DFT results

Task: estimate the RPBE result for AuScO2 (gold scandium oxide) [P63/mmc].
Answer: theoretical VBM–CBM gap 1.9 eV

Task: estimate the PBEsol+SOC result for Ti2LuS4I [P4/mmm] (remark: doubtful: it includes the strain energy of another functional's geometry).
Answer: enthalpy of formation -1.3 eV per atom